Simulation summary

When a neutral vacancy on the copper sublattice in Cu1 S2 Sc1 (P3m1) (supercell size: 36 atoms, reference: pure elements) is calculated with PW91 (remark: doubtful: it includes the strain energy of another functional's geometry), the formation energy is 0.5 eV.
When the (0001) surface of α-quartz SiO2 (P3221) (9.1 Å film) is calculated with PBEsol, the ionization potential is 8.4 eV. When SiO2 (amorphous) is measured, the ionisation energy is 9.4 eV.
We ran r²SCAN on O6 Sn1 Sr2 Ti1 (P4/mmm) (remark: doubtful: it includes the strain energy of another functional's geometry) and found that its formation energy is -3.0 eV/atom.
We ran PBEsol on Ge3 P1 Si12 (P1) (distant dopant pair) (remark: doubtful) and found that its interaction energy of the pair (negative for attraction) is -0.006 eV.
We ran PBEsol on the (11-20) surface of FeCo5 (P-6m2) (3.7 Å film) and found that its work function is 4.4 eV.
We ran PBE on Si2 W1 Zr1(010) (Pmc2_1) (film 5.0 angstroms in thickness) and found that its work function is 4.0 eV.
When a sheet of P1 Si1 is calculated with HSE06, the calculated band gap is 2.6 eV.
We ran PW91 on ordered Sc0.5In0.5N(11-20) (P3m1) (film 3.5 angstroms in thickness) and found that its ionization potential is 4.5 eV.
We ran rVV10 on Al1 B5 N6 (Cm) and found that its lattice constant a is 13.09 Å, its lattice constant b is 2.598 Å and its lattice constant c is 7.114 Å.
When B substituting for C (next to 1 Nb, 4 Ta and 1 Ti) in TiTa2NbC4 (Cmmm) (6.25% B) is calculated with PBEsol, the density of states within about 0.4 eV of the Fermi level is 0.315 states/eV per atom.
When S substituting for Cl in vacancy-ordered double perovskite Cs2WCl6 (Fm-3m) (1 in 24) is calculated with PBEsol (remark: doubtful), the density of states within about 0.4 eV of the Fermi level is 0.698 states/eV per atom.
When SnGeSi2O8 (C2) is calculated with PBE, the volume is 16 Å³/atom.